Computed values

Task: estimate the HSE result for the F(i)^0 defect in trigonal Bi2 Cs3 K2 Rb1 in P3m1, No. 156 (32-atom host supercell).
Answer: density of electronic states g(E) within roughly 0.4 eV on either side of the Fermi level 1.021 states/eV per atom

Q: What does HSE06+D3(BJ) give for the Cl(Br)^0 defect (site 1 of 2) in orthorhombic Br2 Cl2 Re1 in Immm, No. 71 (30-atom host supercell)?
A: The theoretical widest band gap in the vicinity of the Fermi level is 2.161 eV, the theoretical electronic gap between occupied and empty levels is 2.161 eV, the total magnetic moment per cell is 0.000 Bohr magnetons and the maximum site-projected spin moment is 1.389 Bohr magnetons.

Q: What does r²SCAN give for the tetragonal Au1 Zn1 Zr2(110) surface in P4/mmm, No. 123 (6.6 Å thick film)?
A: The surface energy γ is 1.56 J m⁻².

Q: What does vdW-DF2 give for the monoclinic Ag1 Ca5(100) surface in C2/m, No. 12 (12.1 Å thick film) (remark: doubtful)?
A: The density of electronic states g(E) within roughly 0.2 eV on either side of the Fermi level is 1.060 states/eV per atom.

Q: What does LDA give for the tetragonal Cu1 O1 S1 Sc1(100) surface in P4/nmm, No. 129 (3.6 Å thick film) (remark: doubtful: it includes the strain energy of another functional's geometry)?
A: The surface energy γ is 0.87 J m⁻².

Q: What does PET-OMat-S (machine-learned potential) give for the Cu(Al)^0 defect in tetragonal Al1 Cr1 Cu1 in P4/nmm, No. 129 (24-site supercell, all Δμ = 0 relative to the elemental phases)?
A: The ΔEf is 0.96 eV.

Task: estimate the GGA-PBEsol result for the Sn(Nb) defect in cubic double perovskite strontium aluminum niobate (1 in every 4 substituted).
Answer: substitution energy 6.10 eV

Task: estimate the DD-RSH-CAM result for K2NiF4-type barium orthostannate.
Answer: theoretical widest band gap in the vicinity of the Fermi level 5.870 eV and theoretical electronic gap between occupied and empty levels 5.870 eV

Q: What does r2SCAN+rVV10 give for the (110) surface of Hf2FeCu in Fm-3m (8.9 Å film)?
A: The net spin moment is 0.06 Bohr magnetons per atom.

Task: estimate the GGA-PBEsol result for the tetragonal Ag1 Tb1 Te2(100) surface in P-421m, No. 113 (3.5 Å thick film) (remark: not the ground state).
Answer: average nearest-neighbor distance ⟨dNN⟩ 2.719 Å, height difference between the highest and lowest nuclei in the film 2.942 Å and minimum distance between any two atoms 2.598 Å

Task: estimate the GGA-PBEsol result for the O(P) defect (site 4 of 5) in triclinic Al1 As1 Ga5 P5 in P1, No. 1 (1 in every 10 substituted) (remark: doubtful).
Answer: total magnetic moment per cell 0.405 Bohr magnetons and maximum site-projected spin moment 0.122 Bohr magnetons

Task: estimate the B1WC result for the Se(Br) defect in trigonal Ba2 Br1 H3 in P-3m1, No. 164 (1 in every 9 substituted) (remark: doubtful: the k-mesh, or the interpolation on it, may be too coarse).
Answer: theoretical widest band gap in the vicinity of the Fermi level 2.453 eV, total magnetic moment per cell 1 Bohr magnetons and maximum site-projected spin moment 0.039 Bohr magnetons